formula; system; functional; remark; result
the gas-phase reaction Zr(NMe2) → Zr + NMe2; -; ωB97M(2)//PBE0-D3(BJ); "not checked against measurements; a ground state's spin is unsure; spin-orbit coupling is treated only roughly"; reaction enthalpy for bond cleavage at 298 K 339.4 kJ/mol
gas-phase reaction TiCl3(NSi2H6) → TiCl3 + NSi2H6; NSi2H6: disilylamido; PBE0-D3(BJ); not checked against measurements; "reaction enthalpy for bond cleavage at 298 K 354.5 kJ/mol; reaction entropy at 298 K and 1 bar 195 J/(mol K)"
gas-phase reaction Sn(vinyl)Cl3 → SnCl3 + vinyl; -; PBE0-D3(BJ); not checked against measurements; "reaction enthalpy for bond cleavage at 298 K 296.3 kJ/mol; reaction entropy at 298 K and 1 bar 173 J/(mol K)"
the gas-phase reaction SiCl2(NMe2)2 → SiCl(NMe2)2 + Cl; -; CCSD(T)//PBE0-D3(BJ); -; reaction enthalpy for bond cleavage at 298 K 475.7 kJ/mol
the gas-phase reaction InBr3(CO) → InBr3 + CO; -; ωB97M-V//PBE0-D3(BJ); this method missed its lab check; "reaction enthalpy for bond cleavage at 298 K 26.7 kJ/mol; ΔG (298 K, 1 bar) -10 kJ/mol; ΔG (500 K, 1 bar) -37 kJ/mol; ΔG (700 K, 1 bar) -63 kJ/mol"
gas-phase reaction MoO2(Me-amd)2 → MoO2(Me-amd) + Me-amd; Me-amd: N,N'-dimethylacetamidinato; r2SCAN-D4//PBE0-D3(BJ); not checked against measurements; reaction enthalpy for bond cleavage at 298 K 274.7 kJ/mol
gas-phase reaction Sb(nPr)3 → Sb(nPr)2 + nPr; -; r2SCAN-D4//PBE0-D3(BJ); -; reaction enthalpy for bond cleavage at 298 K 213.3 kJ/mol
the gas-phase reaction GeEt → Ge + Et; -; PBE0-D3(BJ); -; "reaction enthalpy for bond cleavage at 298 K 225.3 kJ/mol; reaction entropy at 298 K and 1 bar 118 J/(mol K)"
gas-phase reaction ZrCp2Cl2 → ZrCp2Cl + Cl; -; CCSD(T)//PBE0-D3(BJ); not checked against measurements; reaction enthalpy for bond cleavage at 298 K 422.2 kJ/mol
gas-phase reaction SnF4(AsH3) → SnF4 + AsH3; -; PBE0-D3(BJ); not checked against measurements; "reaction enthalpy for bond cleavage at 298 K 44.5 kJ/mol; reaction entropy at 298 K and 1 bar 129 J/(mol K)"
gas-phase reaction AlCl(OiPr)2 → AlCl(OiPr) + OiPr; -; ωB97M(2)//PBE0-D3(BJ); not checked against measurements; reaction enthalpy for bond cleavage at 298 K 480.1 kJ/mol
gas-phase reaction MoOCl4 → MoCl4 + O; -; ωB97M(2)//PBE0-D3(BJ); not checked against measurements; reaction enthalpy for bond cleavage at 298 K 483.5 kJ/mol